Simulation summary

IrLaPdSb2 in Cmme, Pb(Sb) defect (4-fold site), 1 in 12 by r2SCAN -> density of states within about 0.4 eV of the Fermi level 0.425 states/eV per atom
Hf3N7TiZr3 in I4mm by LDA -> density of states within about 0.4 eV of the Fermi level 0.340 states/eV per atom
BaCa4Mg in P4/mmm by r2SCAN -> density of states within about 0.4 eV of the Fermi level 1.106 states/eV per atom
La2Pd4Sb3Sc in P-4m2 by SCAN -> density of states within about 0.4 eV of the Fermi level 0.486 states/eV per atom
AlMoRh2 in P4/mmm by rSCAN -> density of states within about 0.4 eV of the Fermi level 0.426 states/eV per atom
Ca5Pt2 in P-1, Y(Ca) defect (10-fold site), 1 in 20 by HSE06 -> density of states within about 0.4 eV of the Fermi level 0.471 states/eV per atom
MoS8TiW2 in Pmm2, P(S) defect (next to 2 Mo and 1 W), 1 in 32 by HSE06+D3(BJ) -> density of states within about 0.4 eV of the Fermi level 0.196 states/eV per atom
CuGa4Ir3Sr2 in P-4m2, neutral H(i) defect, 30-atom cell by PBEsol -> density of states within about 0.4 eV of the Fermi level 0.457 states/eV per atom
Au6PdTi in C2/m, Cd(Pd) defect, 1 in 4 by r2SCAN+D3(BJ) -> density of states within about 0.4 eV of the Fermi level 0.524 states/eV per atom
AgIn2Ni3 in P-6m2 by r2SCAN -> density of states within about 0.4 eV of the Fermi level 0.701 states/eV per atom
Ag2BiSnTe4 in P2/m, Si(Bi) defect, 1 in 4 by PBEsol (remark: doubtful) -> density of states within about 0.4 eV of the Fermi level 0.360 states/eV per atom
Ca2MgZnBi4 in I-4m2, neutral Zn-on-Bi antisite (4-fold site), 32-atom cell by WC (remark: doubtful) -> density of states within about 0.4 eV of the Fermi level 0.286 states/eV per atom
GaMgNiSr in R3m, La(Sr) defect, 1 in 8 by PBEsol -> density of states within about 0.4 eV of the Fermi level 0.689 states/eV per atom
Pt2Si in I4/mmm, Bi substituting for Pt, 1 in 32 by PBEsol -> density of states within about 0.4 eV of the Fermi level 0.321 states/eV per atom
AgAl5 in P3m1 by TM -> density of states within about 0.4 eV of the Fermi level 0.370 states/eV per atom
B2NiRh3 in C2/m by r2SCAN -> density of states within about 0.4 eV of the Fermi level 0.574 states/eV per atom
CaInLaZn in F-43m, Pb(In) defect, 1 in 8 by HSE06 -> density of states within about 0.4 eV of the Fermi level 0.464 states/eV per atom
Ga8PtY2 in P4/mmm by r2SCAN -> density of states within about 0.4 eV of the Fermi level 0.316 states/eV per atom
AsBiPt in P2_13 by LDA -> density of states within about 0.4 eV of the Fermi level 0.239 states/eV per atom
Co2CrZn2 in I4/mmm, neutral Vac(Zn) defect, 25-atom cell by TM -> density of states within about 0.4 eV of the Fermi level 0.825 states/eV per atom
NiPt6W in P4/mmm by r2SCAN -> density of states within about 0.4 eV of the Fermi level 0.777 states/eV per atom
C2HfS2Sc3 in P3m1, neutral Vac(S) defect (next to 6 Sc), 32-atom cell by r2SCAN -> density of states within about 0.4 eV of the Fermi level 0.325 states/eV per atom
C3GeSi in Cm by LDA -> density of states within about 0.4 eV of the Fermi level 0.092 states/eV per atom
MoNbSe8Ta2 in P-6m2, neutral Vac(Se) defect (site 2 of 4), 36-atom cell by r2SCAN+rVV10 -> density of states within about 0.4 eV of the Fermi level 0.438 states/eV per atom